Simulation summary

According to PET-OMat-S (machine-learned potential), InSn [C2/m] has a mean atomic volume of 27.8 Å³/atom.
According to WC, CoCu2Au3In6 [P2/m] (remark: doubtful: it includes the strain energy of another functional's geometry) has a mixing energy relative to CoAuIn2 and CuAuIn2 in the Cmmm structure of -18.74 meV/atom.
At the DFT (PBE) level, a (11-20)-oriented trigonal CdBeSeTe surface [P3m1, trigonal] (12.5 Å thin film) shows an E_surf of 0.20 J/m2.
At the DFT (PBE) level, the (110) surface of LuScP2 [P4/mmm] (8.2 Å film) shows a work function Φ of 3.99 eV.